HSE06 run on AlGa2Te3 (space group C2/m, no. 12) finished: volume = 34 Å³/atom